Simulation summary

Within SevenNet-0 (machine-learned potential), As substituting for Ge in Si7Ge (Cm) (1 in 4) is found to have a substitution energy E_sub of -0.2 eV. The N(O) defect (next to 4 Y) in LaYO3 (lanthanum yttrium oxide) (P-3m1, #164) (1 in 18) was studied in r2SCAN+D3(BJ)-ATM (remark: doubtful: it includes the strain energy of another functional's geometry), where its substitution energy E_sub equals 5.8 eV.